When an O atom (bonded to 3 Ga; 2.56 Å from the defect) at an O vacancy (charge 0; the missing O was bonded to 3 Ga; nearest metals Ga at 1.7 Å, Ga at 1.7 Å, Ga at 2.1 Å, Ga at 3.1 Å and Ga at 3.2 Å) in non-crystalline Ga₂O₃ is calculated with DFT-r2SCAN (remark: such values missed their lab check; a learned potential made the glass), the quadrupole coupling C_Q of ¹⁷O is 5.43 MHz and the field-gradient asymmetry η is 0.83.
When an O atom (bonded to 1 In, 1 Ga and 1 Zn; 3.47 Å from the defect) at interstitial H (charge +1; as a hydroxyl; nearest metals Ga at 2.4 Å, In at 2.6 Å, Ga at 2.7 Å, Ga at 2.7 Å and In at 3.2 Å) in amorphous In-Ga-Zn oxide (In:Ga:Zn = 3:2:1) is calculated with HSE06 on r2SCAN geometries (remark: such values missed their lab check; a learned potential made the glass), the quadrupole coupling C_Q of ¹⁷O is 4.97 MHz.
When an O atom (bonded to 1 In, 1 Ga and 2 Zn; 2.81 Å from the defect) at an O vacancy holding one H (charge +1; as H on metal; the missing O was bonded to 2 In and 1 Ga; nearest metals Ga at 1.9 Å, In at 2.3 Å, In at 2.3 Å, Zn at 3.0 Å and In at 3.7 Å) in amorphous In-Ga-Zn oxide (In:Ga:Zn = 1:2:1) is calculated with HSE06 on r2SCAN geometries (remark: such values missed their lab check; a learned potential made the glass), the quadrupole coupling C_Q of ¹⁷O is 4.06 MHz.
When an O atom (bonded to 2 Ga and 2 Zn at 1.84 to 2.28 Å) in amorphous oxide of Ga and Zn in the atomic ratio 1:1 (non-defective cell, melt-quench realization 3) is calculated with DFT-r2SCAN (remark: such values missed their lab check; a learned potential made the glass), the quadrupole coupling C_Q of ¹⁷O is -2.46 MHz and the field-gradient asymmetry η is 0.71.
When an O atom (bonded to 3 Ga; 2.85 Å from the defect) at an O vacancy (charge +2; the missing O was bonded to 3 Ga; nearest metals Ga at 2.2 Å, Ga at 2.6 Å, Ga at 2.6 Å, Ga at 3.1 Å and Ga at 3.2 Å) in amorphous oxide of In and Ga in the atomic ratio 1:2 is calculated with HSE06 on r2SCAN geometries (remark: such values missed their lab check; a learned potential made the glass; includes a lasting rearrangement of the glass), the quadrupole coupling C_Q of ¹⁷O is 5.64 MHz.
When an O atom (bonded to 1 In, 1 Ga and 1 Zn; 3.42 Å from the defect) at interstitial H (charge -1; as H on metal; nearest metals Ga at 1.7 Å, Zn at 1.7 Å, Ga at 2.5 Å, In at 3.5 Å and In at 3.6 Å) in a-InGaZnO (In:Ga:Zn = 2:3:1) is calculated with HSE06 on r2SCAN geometries (remark: such values missed their lab check; a learned potential made the glass; usually not the lowest form at this charge; includes a lasting rearrangement of the glass), the quadrupole coupling C_Q of ¹⁷O is 5.91 MHz.
When an O atom (bonded to 4 Zn; 2.99 Å from the defect) at an O vacancy (charge +2; the missing O was bonded to 1 In, 1 Ga and 2 Zn; nearest metals Zn at 2.1 Å, Zn at 2.3 Å, In at 2.4 Å, Ga at 2.4 Å and Zn at 3.3 Å) in a-InGaZnO (In:Ga:Zn = 2:1:3) is calculated with LAK on r2SCAN geometries (remark: such values missed their lab check; a learned potential made the glass), the quadrupole coupling C_Q of ¹⁷O is -1.71 MHz.
We ran HSE06 on r2SCAN geometries on an O atom (bonded to 3 Ga at 1.85 to 2.06 Å) (the lower in coupling of 2 such) in amorphous Ga-Zn oxide (Ga:Zn = 5:1) (defect-free, quenched sample 6) (remark: such values missed their lab check; a learned potential made the glass) and found that its quadrupole coupling C_Q of ¹⁷O is 4.64 MHz.
We ran HSE06 on r2SCAN geometries on an O atom (bonded to 1 In, 1 Ga and 2 Zn; 3.56 Å from the defect) at interstitial H (charge -1; as a hydroxyl; nearest metals Zn at 2.4 Å, In at 2.6 Å, In at 2.7 Å, Ga at 2.9 Å and Zn at 2.9 Å) in a-InGaZnO (In:Ga:Zn = 1:1:2) (remark: such values missed their lab check; a learned potential made the glass; it may ionize in a larger cell; metals trap two of the electrons, and in HSE06 such forms are almost never as stable as charge +1; includes a lasting rearrangement of the glass) and found that its quadrupole coupling C_Q of ¹⁷O is -1.75 MHz.
We ran HSE06 on r2SCAN geometries on an O atom (bonded to 2 In and 2 Zn; 3.73 Å from the defect) at interstitial H (charge +1; as a hydroxyl; nearest metals Zn at 2.5 Å, In at 2.7 Å, Zn at 3.0 Å, Zn at 3.1 Å and Ga at 3.4 Å) in amorphous InGaZnO4 of low density (5.24 g/cm³) (remark: such values missed their lab check; a learned potential made the glass; includes a lasting rearrangement of the glass) and found that its quadrupole coupling C_Q of ¹⁷O is 2.17 MHz.
When an O atom (bonded to 4 Zn at 1.92 to 2.02 Å) in amorphous oxide of In and Zn in the atomic ratio 1:2 (non-defective cell, melt-quench realization 6) is calculated with HSE06 on r2SCAN geometries (remark: such values missed their lab check; a learned potential made the glass), the quadrupole coupling C_Q of ¹⁷O is -3.92 MHz.
When an O atom (bonded to 3 In; 2.86 Å from the defect) at interstitial H (charge -1; as a hydroxyl; nearest metals In at 2.6 Å, In at 2.6 Å, In at 2.7 Å, Zn at 2.9 Å and In at 2.9 Å) in amorphous oxide of In and Zn in the atomic ratio 5:1 is calculated with HSE06 on r2SCAN geometries (remark: such values missed their lab check; a learned potential made the glass; it may ionize in a larger cell; metals trap two of the electrons, and in HSE06 such forms are almost never as stable as charge +1; includes a lasting rearrangement of the glass), the quadrupole coupling C_Q of ¹⁷O is 4.47 MHz.
When an O atom (bonded to 4 In; to 4 In and 1 Zn without the defect; 3.13 Å from the defect) at interstitial H (charge -1; as H on metal; nearest metals In at 1.8 Å, Zn at 2.2 Å, Zn at 2.5 Å, In at 2.7 Å and In at 3.0 Å) in amorphous In-Zn oxide (In:Zn = 2:1) is calculated with DFT-r2SCAN (remark: such values missed their lab check; a learned potential made the glass; usually not the lowest form at this charge; includes a lasting rearrangement of the glass; the sign means little, as η is near 1), the quadrupole coupling C_Q of ¹⁷O is 1.71 MHz and the field-gradient asymmetry η is 0.97.
We ran DFT-r2SCAN on an O atom (bonded to 1 In and 3 Zn; 3.83 Å from the defect) at an O vacancy holding two H (charge +2; as one H on metal and a hydroxyl; the missing O was bonded to 4 Zn; nearest metals Zn at 1.9 Å, Zn at 2.0 Å, Zn at 2.2 Å, Zn at 2.4 Å and Zn at 2.7 Å) in amorphous oxide of In and Zn in the atomic ratio 1:5 (remark: such values missed their lab check; a learned potential made the glass) and found that its quadrupole coupling C_Q of ¹⁷O is 2.66 MHz and its field-gradient asymmetry η is 0.74.
We ran HSE06 on r2SCAN geometries on an O atom (bonded to 2 In, 1 Ga and 1 Zn; 3.50 Å from the defect) at an O vacancy with one H 2.7 Å away (charge -1; as H on metal; the missing O was bonded to 4 In; the metals nearest to the vacant site are In at 1.9 Å, In at 2.3 Å, In at 2.6 Å, In at 2.7 Å and In at 2.8 Å) in amorphous In-Ga-Zn oxide (In:Ga:Zn = 3:1:1) (remark: such values missed their lab check; a learned potential made the glass; it may ionize in a larger cell; metals trap two of the electrons, and in HSE06 such forms are almost never as stable as charge +1) and found that its quadrupole coupling C_Q of ¹⁷O is 3.17 MHz.
We ran LAK on r2SCAN geometries on an O atom (bonded to 1 In and 2 Ga; 3.48 Å from the defect) at interstitial H (charge -1; as a hydroxyl; nearest metals Ga at 2.3 Å, Ga at 2.4 Å, Ga at 2.6 Å, Ga at 2.7 Å and Ga at 2.8 Å) in a-InGaZnO (In:Ga:Zn = 1:4:1) (remark: such values missed their lab check; a learned potential made the glass; metals trap two of the electrons, and in HSE06 such forms are almost never as stable as charge +1; includes a lasting rearrangement of the glass) and found that its quadrupole coupling C_Q of ¹⁷O is 6.35 MHz.
When an O atom (bonded to 3 Ga; 2.61 Å from the defect) at interstitial H (charge -1; as H on metal; nearest metals Ga at 1.5 Å, Ga at 2.7 Å, Ga at 2.8 Å, Ga at 2.9 Å and Ga at 3.1 Å) in amorphous oxide of In and Ga in the atomic ratio 1:5 is calculated with LAK on r2SCAN geometries (remark: such values missed their lab check; a learned potential made the glass; usually not the lowest form at this charge), the quadrupole coupling C_Q of ¹⁷O is 5.70 MHz.
We ran DFT-r2SCAN on an O atom (bonded to 1 Ga and 2 Zn at 1.81 to 1.94 Å) in amorphous oxide of Ga and Zn in the atomic ratio 2:1 (non-defective cell, melt-quench realization 4) (remark: such values missed their lab check; a learned potential made the glass) and found that its quadrupole coupling C_Q of ¹⁷O is 5.20 MHz and its field-gradient asymmetry η is 0.70.
When an O atom (bonded to 2 Ga and 1 Zn at 1.84 to 1.98 Å) in amorphous oxide of Ga and Zn in the atomic ratio 1:2 (non-defective cell, melt-quench realization 5) is calculated with DFT-r2SCAN (remark: such values missed their lab check; a learned potential made the glass), the quadrupole coupling C_Q of ¹⁷O is 5.15 MHz and the field-gradient asymmetry η is 0.81.
We ran LAK on r2SCAN geometries on an O atom (bonded to 3 In and 1 Ga; to 4 In without the defect; 1.72 Å from the defect) at an O vacancy (charge +2; the missing O was bonded to 2 In and 1 Ga; nearest metals Ga at 1.3 Å, In at 2.4 Å, In at 2.5 Å, Zn at 2.9 Å and In at 3.3 Å) in a-InGaZnO (In:Ga:Zn = 10:1:1) (remark: such values missed their lab check; a learned potential made the glass; includes a lasting rearrangement of the glass) and found that its quadrupole coupling C_Q of ¹⁷O is 3.60 MHz.
When an O atom (bonded to 1 In and 2 Ga; 2.73 Å from the defect) at an O vacancy (charge 0; the missing O was bonded to 3 In and 1 Ga; nearest metals In at 1.7 Å, Ga at 1.8 Å, In at 2.2 Å, In at 2.6 Å and Ga at 3.0 Å) in amorphous oxide of In and Ga in the atomic ratio 1:1 is calculated with HSE06 on r2SCAN geometries (remark: such values missed their lab check; a learned potential made the glass), the quadrupole coupling C_Q of ¹⁷O is 6.12 MHz.
We ran DFT-r2SCAN on an O atom (bonded to 2 In and 2 Ga; 3.65 Å from the defect) at an O vacancy with one H 2.8 Å away (charge -1; as H on metal; the missing O was bonded to 2 In and 2 Ga; the metals nearest to the vacant site are In at 1.8 Å, Ga at 1.9 Å, In at 2.2 Å, Ga at 2.5 Å and Ga at 3.6 Å) in amorphous oxide of In and Ga in the atomic ratio 2:1 (remark: such values missed their lab check; a learned potential made the glass; metals trap two of the electrons, and in HSE06 such forms are almost never as stable as charge +1; includes a lasting rearrangement of the glass) and found that its quadrupole coupling C_Q of ¹⁷O is 3.72 MHz and its field-gradient asymmetry η is 0.81.
We ran DFT-r2SCAN on an O atom (bonded to 4 Zn; 3.58 Å from the defect) at interstitial H (charge -1; as H on metal; nearest metals Zn at 1.6 Å, Zn at 1.7 Å, Zn at 2.5 Å, Zn at 3.0 Å and Ga at 3.0 Å) in amorphous Ga-Zn oxide (Ga:Zn = 1:5) (remark: such values missed their lab check; a learned potential made the glass; usually not the lowest form at this charge; includes a lasting rearrangement of the glass) and found that its quadrupole coupling C_Q of ¹⁷O is 2.93 MHz and its field-gradient asymmetry η is 0.86.
We ran HSE06 on r2SCAN geometries on an O atom (bonded to 2 In and 1 Ga at 1.84 to 2.25 Å) in amorphous In-Ga oxide (In:Ga = 3:1) (defect-free, quenched sample 6) (remark: such values missed their lab check; a learned potential made the glass) and found that its quadrupole coupling C_Q of ¹⁷O is 4.69 MHz.
We ran DFT-r2SCAN on an O atom (bonded to 3 In; 3.03 Å from the defect) at an O vacancy (charge +2; the missing O was bonded to 3 In; nearest metals In at 2.1 Å, In at 2.3 Å, In at 2.4 Å, In at 3.0 Å and In at 3.2 Å) in a-InGaZnO (In:Ga:Zn = 5:1:6) (remark: such values missed their lab check; a learned potential made the glass) and found that its quadrupole coupling C_Q of ¹⁷O is 5.82 MHz and its field-gradient asymmetry η is 0.20.
We ran LAK on r2SCAN geometries on an O atom (bonded to 3 In and 1 Zn; to 4 In without the defect; 2.15 Å from the defect) at an O vacancy (charge +2; the missing O was bonded to 3 In and 1 Zn; nearest metals Zn at 1.8 Å, In at 2.5 Å, In at 2.7 Å, In at 2.7 Å and Zn at 3.0 Å) in amorphous oxide of In and Zn in the atomic ratio 1:1 (remark: such values missed their lab check; a learned potential made the glass; includes a lasting rearrangement of the glass; the sign means little, as η is near 1) and found that its quadrupole coupling C_Q of ¹⁷O is 1.04 MHz.